Ti3VCo4 in P4/mmm; r²SCAN; unit cell dimension a 2.971 Å; cell parameter along the c axis 11.79 Å; theoretical density 6.866 g/cm3; avg. NN distance r_NN 2.559 Å; minimum atomic pair distance r_min 2.541 Å
Sc5Ru4Ga in P4/mmm; r²SCAN; unit cell dimension a 3.238 Å; cell parameter along the c axis 16.02 Å; theoretical density 6.907 g/cm3; avg. NN distance r_NN 2.750 Å; minimum atomic pair distance r_min 2.695 Å
AgCuCdSiSe4 in I-4, Ga substitutional on Cd (Ga_Cd), 1 in 4; r²SCAN; unit cell dimension a 5.842 Å; cell parameter along the c axis 11.19 Å; mean dopant–neighbour distance over the 4 closest atoms 2.626 Å; relative change in mean atomic volume -0.287 %
Sc4InAlN6 in P3m1, Cd substitutional on In (Cd_In), 1 in 4; r²SCAN; unit cell dimension a 3.164 Å; cell parameter along the c axis 15.36 Å; mean dopant–neighbour distance over the 6 closest atoms 2.358 Å; relative change in mean atomic volume 0.264 %
Ti5Ge3 in P-31m, Sn substitutional on Ge (Sn_Ge), 1 in 18; r²SCAN; unit cell dimension a 7.573 Å; cell parameter along the c axis 5.211 Å; mean dopant–neighbour distance over the 11 closest atoms 2.832 Å; relative change in mean atomic volume 1.050 %
Cs3Bi2Br9 perovskite, Te substitutional on Br (Te_Br) (next to 2 Bi), 1 in 18; r²SCAN; unit cell dimension a 8.029 Å; cell parameter along the c axis 10.11 Å; mean dopant–neighbour distance over the 2 closest atoms 3.130 Å; relative change in mean atomic volume 1.582 %
CuSbTe in Pnma, Mn substituting for Cu, 1 in 8; r²SCAN; unit cell dimension a 12.98 Å; cell length b 4.403 Å; cell parameter along the c axis 6.091 Å; mean dopant–neighbour distance over the 4 closest atoms 2.699 Å; relative change in mean atomic volume 2.142 %
AuAg2 in I4/mmm, Pd substituting for Ag, 1 in 18; r²SCAN; unit cell dimension a 2.891 Å; cell parameter along the c axis 12.35 Å; mean dopant–neighbour distance over the 12 closest atoms 2.883 Å; relative change in mean atomic volume -0.732 %
ZnMn2Te4 in I41/amd, Cd substitutional on Zn (Cd_Zn), 1 in 4; r²SCAN; unit cell dimension a 8.193 Å; cell parameter along the c axis 11.64 Å; mean dopant–neighbour distance over the 4 closest atoms 2.786 Å; relative change in mean atomic volume 1.873 %
UIr3B2 in P6/mmm, Rh substitutional on Ir (Rh_Ir), 1 in 18; GGA-PBEsol; unit cell dimension a 5.396 Å; cell parameter along the c axis 3.132 Å; mean dopant–neighbour distance over the 4 closest atoms 2.195 Å; relative change in mean atomic volume -0.148 %
BaSr2Ga2Al3 in P63/mmc, Hg substitutional on Ga (Hg_Ga), 1 in 8; r²SCAN; unit cell dimension a 5.806 Å; cell parameter along the c axis 14.45 Å; mean dopant–neighbour distance over the 3 closest atoms 2.807 Å; relative change in mean atomic volume 0.714 %
A15 Mo3Ge in Pm-3n, Al substitutional on Mo (Al_Mo), 1 in 24; GGA-PBEsol; unit cell dimension a 4.904 Å; mean dopant–neighbour distance over the 14 closest atoms 2.846 Å; relative change in mean atomic volume 0.038 %
orthorhombic CdP2, Ni substitutional on P (Ni_P) (site 2 of 2), 1 in 16; r²SCAN; unit cell dimension a 9.814 Å; cell length b 5.374 Å; cell parameter along the c axis 5.292 Å; mean dopant–neighbour distance over the 2 closest atoms 2.094 Å; relative change in mean atomic volume -0.579 %
In7P6As in Cm, Sb substitutional on P (Sb_P) (site 6 of 6), 8.33% Sb; HSE; unit cell dimension a 18.40 Å; cell length b 4.227 Å; cell parameter along the c axis 10.35 Å; mean dopant–neighbour distance over the 4 closest atoms 2.757 Å; relative change in mean atomic volume 2.219 %
Al5Sb3Se3 in Pmm2, Ga substitutional on Al (Ga_Al) (next to 3 Sb and 1 Se), 1 in 20; r²SCAN; unit cell dimension a 4.163 Å; cell length b 12.47 Å; cell parameter along the c axis 6.021 Å; mean dopant–neighbour distance over the 4 closest atoms 2.586 Å; relative change in mean atomic volume -0.068 %
ScAg2Sb in P4/mmm; r²SCAN; unit cell dimension a 4.106 Å; cell parameter along the c axis 4.808 Å
beta-Y2Si2O7 in C2/m, Pd substitutional on Y (Pd_Y), 1 in 6; HSE; unit cell dimension a 6.756 Å; cell length b 8.903 Å; cell parameter along the c axis 4.711 Å; mean dopant–neighbour distance over the 6 closest atoms 2.127 Å; relative change in mean atomic volume -2.758 %
Ag5BiTe6 in C2/m; r²SCAN; unit cell dimension a 7.310 Å; cell length b 12.59 Å; cell parameter along the c axis 7.328 Å
FeSi-type RuSi in P213, Cr substitutional on Ru (Cr_Ru), 1 in 16; r²SCAN; unit cell dimension a 4.700 Å; mean dopant–neighbour distance over the 13 closest atoms 2.679 Å; relative change in mean atomic volume -0.279 %
Ru5Ni3 in P3m1; GGA-PBEsol; unit cell dimension a 2.652 Å; cell parameter along the c axis 16.32 Å; theoretical density 11.39 g/cm3; avg. NN distance r_NN 2.530 Å; minimum atomic pair distance r_min 2.454 Å
1T-PtSe2 in P-3m1, Si substituting for Se, 1 in 18; r2SCAN+D3(BJ); unit cell dimension a 3.744 Å; cell parameter along the c axis 4.945 Å; mean dopant–neighbour distance over the 3 closest atoms 2.448 Å; relative change in mean atomic volume -4.817 %
Ca3Pd2Ag in P4/mmm, Au substituting for Ag, 1 in 4; r²SCAN; unit cell dimension a 3.557 Å; cell parameter along the c axis 10.70 Å; mean dopant–neighbour distance over the 14 closest atoms 3.340 Å; relative change in mean atomic volume -0.599 %
Co3PdNi2 in P3m1; r²SCAN; unit cell dimension a 2.540 Å; cell parameter along the c axis 12.35 Å; theoretical density 9.638 g/cm3; avg. NN distance r_NN 2.466 Å; minimum atomic pair distance r_min 2.429 Å
Bi3As2Se2 in P-1; GGA-PBEsol; unit cell dimension a 4.170 Å; cell length b 6.886 Å; cell parameter along the c axis 7.605 Å; theoretical density 7.868 g/cm3; avg. NN distance r_NN 2.745 Å; mean As–neighbor distance (5 nearest neighbors) 2.948 Å